Simulation summary

Compound; System; Method; Remark; Minimum Ta–Ta bond length [angstrom]; Longest Ta-Ta bond distance [angstrom]; Substrate–adsorbate bond distance d(Ta–Hf) [angstrom]
pristine Ta(110); "surface Ta atom (bonded to 10 Ta, and to Hf of the adsorbate; 0.1 Å below the adsorbate-free surface's top heavy atom) beside the adsorbed product of the step Hf(NMe2)4 → Hf(NMe2)3* + NMe2*, adsorbed at a surface density of 0.81 × 10¹⁴ per cm²"; r2SCAN+rVV10; the product may have lower forms; 2.72; 3.37; 2.85